Simulation summary

- SrBi2Po4 (R-3m): DFT-r2SCAN ΔHf -0.58 eV atom⁻¹
- MgTlIn2 (P4/mmm): DFT-PBEsol ΔHf -0.04 eV atom⁻¹
- scandium oxide chloride (ScOCl) (Cmcm): DFT-r2SCAN ΔHf -3.27 eV atom⁻¹ [experiment: ScOCl (Pmmn): formation enthalpy = -957.3 kJ/mol (298 K)]
- Na6OS2 (P-62m): DFT-r2SCAN ΔHf -1.20 eV atom⁻¹